Formula & System & Functional & Remark & Segregation energy from a substitutional site in bulk Mo (negative if bound) [eV] \\
\hline
bcc Mo Σ5 (210)[001] symmetrical tilt grain boundary with Ag impurity & substitutional for Mo in the GB plane, 0.89 nm² per solute & r²SCAN & this method missed its lab check & -0.64 \\